[r²SCAN ΔSCF on r²SCAN+rVV10 geometries] clean W(110) surface, F atom (in CF; bonded to C) of reacted CF3 (split into CF (on W) and 2 × F (on W)), coverage 0.88 per nm² (remark: its lab check passed, but had no case like this; other products may be lower): BE(F 1s) relative to the Fermi edge with single-line experimental calibration = 685.08 eV